compound; symmetry; case; functional; result
intermetallic Zr2Ag; Immm, No. 71; -; PBEsol; "density of states within about 0.4 eV of the Fermi level 0.786 states/eV per atom; highest zone-centre vibration of the computed cell 211.0 cm⁻¹"
LaNi2Ga5; Immm; -; PBEsol; "density of states within about 0.4 eV of the Fermi level 0.351 states/eV per atom; shear modulus (Hill average) 55.15 GPa; Young's modulus (Hill average) 140.2 GPa; highest zone-centre vibration of the computed cell 322.9 cm⁻¹; Poisson's ratio (Hill average) 0.271; longitudinal speed of sound in a polycrystal 4.802 km/s"
intermetallic Hf4V3MoGa4; I-42m, No. 121; -; PBEsol; "density of states within about 0.4 eV of the Fermi level 0.759 states/eV per atom; shear modulus (Hill average) 60.03 GPa; Young's modulus (Hill average) 159.8 GPa; highest zone-centre vibration of the computed cell 283.1 cm⁻¹; energy of mixing from HfVGa and HfMoGa in the P4/nmm structure -13.57 meV/atom; Poisson's ratio (Hill average) 0.331"
intermetallic YAuAgAl; Imm2, No. 44; -; vdW-DF-C09; density of states within about 0.4 eV of the Fermi level 0.395 states/eV per atom
intermetallic TaSn2; I4/mcm, No. 140; -; HSE06; density of states within about 0.4 eV of the Fermi level 0.448 states/eV per atom
intermetallic CoCuNi2; P2/m, No. 10; -; r²SCAN; "density of states within about 0.4 eV of the Fermi level 0.987 states/eV per atom; spin polarisation near the Fermi level -68.39 %; shear modulus (Hill average) 82.22 GPa; Young's modulus (Hill average) 217.1 GPa; highest zone-centre vibration of the computed cell 298.0 cm⁻¹; largest spin moment on one atom 1.984 μB"
lanthanum cobalt platinum arsenide (LaCoPtAs2); I-4m2, No. 119; -; PBEsol+SOC; "density of states within about 0.4 eV of the Fermi level 0.683 states/eV per atom; largest spin moment on one atom 1.097 μB; largest orbital moment on one atom, in size 0.049 μB"
calcium manganese silver germanide (CaMnAgGe2); F222, No. 22; -; r²SCAN; "density of states within about 0.4 eV of the Fermi level 0.286 states/eV per atom; spin polarisation near the Fermi level 6.18 %; largest spin moment on one atom 4.032 μB; energy of mixing from CaAg2Ge2 and CaMn2Ge2 in the I4/mmm structure -19.15 meV/atom"
intermetallic CaIn2Bi; C2/m, No. 12; -; r²SCAN; density of states within about 0.4 eV of the Fermi level 0.413 states/eV per atom
Nb4Rh4Sn3Sb; P-43m; -0.5% biaxial strain in the (111) plane; HSE06; "density of states within about 0.4 eV of the Fermi level 0.714 states/eV per atom; energy relative to the unstrained cell 0.835 meV/atom; mean in-plane stress, positive in tension -1.406 GPa"
intermetallic NbAu2Ga; Cmmm, No. 65; -; LDA; density of states within about 0.4 eV of the Fermi level 0.554 states/eV per atom
Ba2MgZnAl; Cm; -; LDA; density of states within about 0.4 eV of the Fermi level 0.767 states/eV per atom